Computed values

## tetragonal FeRh<sub>2</sub>Ga (P4/mmm, no. 123)
WC results
orbital moment of the most magnetic element: 0.058 μB

## cubic CrRh<sub>3</sub> (Pm-3m, no. 221), +1% biaxial strain in the (001) plane
DFT-LDA results
orbital moment of the most magnetic element: -0.009 μB
energy relative to the unstrained cell: 4.009 meV/atom
mean in-plane stress, positive in tension: 4.853 GPa